Calculations on RbTlO4C in P-6 with DFT-r2SCAN yield a formation enthalpy of -1.37 eV/atom.

With DFT-PBEsol, we obtain for PtRhHfSc in F-43m a formation enthalpy of -0.99 eV/atom.

Calculations on TiZrN2 in P4/mmm with DFT-PBEsol yield a formation enthalpy of -1.84 eV/atom.

Calculations on tetragonal LiYO2 in I41/amd with DFT-r2SCAN yield a formation enthalpy of -3.15 eV/atom.

Calculations on Rb2OTe in P321 with DFT-r2SCAN yield a formation enthalpy of -1.43 eV/atom.

With DFT-r2SCAN, we obtain for HgCuRa2 in Amm2 a formation enthalpy of -0.17 eV/atom.

With DFT-r2SCAN, we obtain for Al2YB2 in I4/mmm a formation enthalpy of -0.30 eV/atom.

With DFT-r2SCAN, we obtain for Zn2(HPO3)2·5H2O in P-1 a formation enthalpy of -1.35 eV/atom.

With DFT-PBE, we obtain for HgMg in Pm-3m a formation enthalpy of -0.23 eV/atom. Experiment gives HgMg (Pm-3m) a formation enthalpy of -56.3 kJ/mol for HgMg (298 K, Knudsen effusion mass spectrometry).

Calculations on OsReHf2 in Fm-3m with DFT-PBEsol yield a formation enthalpy of -0.47 eV/atom.

Calculations on Al3RuTh3Si2 in P-62m with DFT-r2SCAN yield a formation enthalpy of -0.67 eV/atom.

With r²SCAN+U, we obtain for Ti4O7 (tetratitanium heptaoxide) in C2/m a formation enthalpy of -3.21 eV/atom. In experiments on Ti4O7 (P-1), the formation enthalpy is -3404.5 kJ/mol (single crystal, 298.15 K, 3rd law equilibria).